{"formula": "beta-MoGe2", "sg": "I4/mmm", "xc": "r²SCAN", "root-mean-square Fermi velocity [10⁵ m/s]": 5.14, "plasma frequency along a [eV]": 2.01, "plasma frequency along b [eV]": 2.01, "plasma frequency along c [eV]": 2.57}
{"formula": "Zr5Ge3O16(103) surface", "sg": "I-4", "xc": "r²SCAN", "surface energy [J/m²]": 1.36}